compound; space group; method; remark; heat of formation [eV atom⁻¹]
Ag3Zn3Sn2; Pm; r2SCAN+rVV10; doubtful: it includes the strain energy of another functional's geometry; 0.08
CdZnAsCl; R3m; TPSS; doubtful: it includes the strain energy of another functional's geometry; -0.38